Calculated properties

Calculations on the etch step *TiF + HF(g) → *TiF-F + H (on 1 O) (HF splitting its H-F bond; once the site has reacted with 1 HF) on adsorbate-free anatase TiO2(101) (1.16 nm² cell) with r2SCAN+rVV10 yield a titanium-fluorine distance in the transition-state geometry, for the bond that forms of 2.41 Å, a fluorine-hydrogen distance in the transition-state geometry, for the bond that breaks of 1.36 Å and a lower bound on the magnitude of the transition-state imaginary frequency of 116 1/cm.